Sr2Pd5Au12 (R-3m, no. 166) by r²SCAN => n(Pd 4d) per atom summed over filled states 9.5, Pd 4d-band center vs. E_F (occupied states) -2.22 eV, n(Au 5d) per atom summed over filled states 9.8, Au 5d-band center vs. E_F (occupied states) -4.27 eV